Computed values

Compound  Symmetry  System  Theory  Remark  Result
diamond cubic Si  Fd-3m  Au on Si's site next to B on Si's site, charge +1, spin 1/2, about C3v symmetry, nucleus: Si with 1 B at 2.06 Å and 3 Si at 2.38 to 2.39 Å, 2.06 Å from the atom with the most spin, mean of 3 alike  PBEsol on HSE06 geometries  sensitive to the k-mesh  ∫(ρ↑ − ρ↓) dV over the atom's Voronoi cell 0.018 electrons
α-quartz SiO2  P3221  Cu on Si's site, charge 0, spin 3/2, about C2 symmetry  DD-PBE0 on HSE06 geometries  -  integrated spin density summed over all Cu sites 1.21 electrons; integrated spin density summed over all O sites 1.77 electrons; integrated spin density summed over all Si sites 0.02 electrons
reaction SiH4* + I* → SiH3* + HI* on Si-terminated tetragonal MoSi2(112)  -  -  rev-vdW-DF2  this method missed its lab check  activation energy relative to the separately adsorbed reactants 1.11 eV
adsorbate-free Si(001)-(2×1)  -  reaction SiH2Cl2(g) → SiHCl2* + H* (dissociative adsorption; SiHCl2 goes to the Si atom and H to the Ga atom) at the two atoms of one dimer (bare Si and bare Ga), 2.36 nm² simulation cell  HSE06-D3(BJ)//r2SCAN+rVV10  not checked against measurements  precursor-state adsorption energy before reaction (negative = bound) -0.68 eV; reaction energy ΔE, separated reactants → product -1.66 eV
thermal ALD of Al3Sc on Al/Sc-terminated Al3Sc(111) from ScI3, then AlH3(N(CH3)3)  -  doses: 10 Pa for 2 s then 100 Pa for 10 s, with 5 s purges  a mean-field microkinetic model on optB88-vdW//rev-vdW-DF2 (worse than guessing on published processes)  this model missed its lab check; some by-products' volatility is assumed; saturation is unsure, as dense layers rebuild the surface; the cycles deposit an excess of the co-reactant's metal; the co-reactant alone keeps depositing its own metal  net Al GPC at 100 °C 22000 atoms/nm²; net Sc GPC at 100 °C 0.00 atoms/nm²; net Al GPC at 200 °C 1.4e+06 atoms/nm²; net Sc GPC at 200 °C 0.024 atoms/nm²
W(CO)6 on chlorine-terminated monoclinic HfO2(-111) with terminal and bridging Cl densities of 2.3 and 6.9 per nm²  -  molecular adsorption, coverage 0.76 nm⁻²  ωB97M-V//r2SCAN+rVV10  not checked against measurements  E_slab+ads − E_slab − E_ads,free -0.55 eV
β-Si3N4  P63/m  point defect Ce_Si  HSE06  the carriers may be the host's own; a charge may not be stable; not checked against measurements  maximum stable charge state, q_max 1 e
Si–N bond-breaking reaction of Si(NH2)2(OH)-NHSiH3 (a cluster representing silicon nitride) with HF and H3PO4 in water  -  associative mechanism, 3 additional explicit waters, preformed etchant complex at 1 mol/L  ωB97M-V/SMD//B3LYP-D4  this method missed its lab check; the vibrations don't confirm a saddle  TS1 electronic energy relative to the free reactants (Si-F bond forms) -63.0 kJ mol⁻¹